Simulation summary

Crystal & System & Functional & Remark & Cross-section at the top of the only O K-edge NEXAFS peak [Mb] \\
\hline
am-InGaZnO4 & O atom (neighbours Ga at 1.88 Å (which has 4 O), Zn at 1.95 Å (4 O), Ga at 1.98 Å (4 O), Zn at 2.26 Å (5 O)), defect-free, melt-quenched sample 5, broadened by 1 eV, energy scale aligned to the experimental peak of ZnO & r2SCAN with a full core hole & not checked against measurements; a learned potential made the glass & 1.27 \\